Computed values

MgGeO3 (space group No. 12), -3% equibiaxial strain in (001) | SevenNet-l3i5 (machine-learned potential) | E(ε) − E(0): 6.668 meV per atom | mean biaxial stress (tension positive): -4.057 GPa